[PET-OMat-S (machine-learned potential)] Zn4SSe2Te (Ama2): bulk modulus B_0 = 54 GPa
[SevenNet-l3i5+D3(BJ) (machine-learned potential)] SiGeP2O (P21), +1.5% biaxial strain in the (010) plane: cell volume per atom = 17.0 Å^3/atom
[PBEsol] half-Heusler LuNiSb (No. 216), +1.2% isotropic strain within the (111) plane (remark: doubtful: the gap is so narrow that the bands may be crossed or inverted): calculated minimum vertical band gap = 1.131 eV
[PBE] BaFe2P2 (barium iron phosphide) (No. 139): DOS near E_F (about ±0.2 eV) = 0.537 states/eV per atom
[PET-OMAD-S (machine-learned potential)] Ga3PAs2 (No. 31): cell volume per atom = 21.8 Å^3/atom
[r2SCAN] GeS, sheet: calculated band gap E_g = 2.05 eV
[PBE] thortveitite-type Mg2As2O7, +1% isotropic strain within the (001) plane: calculated minimum vertical band gap = 3.002 eV
[PBEsol] Ga4AsSb3 (Cmmm) (remark: doubtful: it relaxed to a cell whose proportions differ from the given one's by over 8%): cell volume per atom = 21.3 Å^3/atom
[AM05] YScTa2O8 (yttrium scandium tantalum oxide) (No. 3) (remark: doubtful): electron effective mass m* = 3.07 m0
[rigid-ion Morse (force field)] ilmenite-type MnSnO3, +3% isotropic strain within the (0001) plane: strain energy per atom = 20.16 meV/atom, mean in-plane stress σ_∥ (positive = tensile) = 8.579 GPa
[HSE06] MgZn3S2Se2 (No. 156), uniaxially strained by -2.25% along [0001], zero transverse strain: calculated band gap E_g = 2.71 eV
[PBE] ordered In0.5Al0.5Sb (No. 160), using the GaAlSb2 cell parameters: calculated minimum vertical band gap = 0.791 eV
[PBEsol] K3TaNb2O9 (potassium tantalum niobium oxide) (No. 38), +4.5% isotropic strain within the (100) plane (remark: doubtful): hole effective mass m_h* harmonically averaged over directions = 1.696 m0
[PBEsol] ZrTaC2 (Fd-3m): E_f = -0.86 eV/atom
[PBE+D3(BJ)] Ag2PNS4 (No. 8), -0.8% isotropic strain within the (001) plane: DOS near E_F (about ±0.2 eV) = 0.405 states/eV per atom, strain energy per atom = 0.322 meV/atom, mean in-plane stress σ_∥ (positive = tensile) = -0.252 GPa
[MACE-MPA-0 (machine-learned potential)] CdTiO2Se (No. 123): bulk modulus B_0 = 97 GPa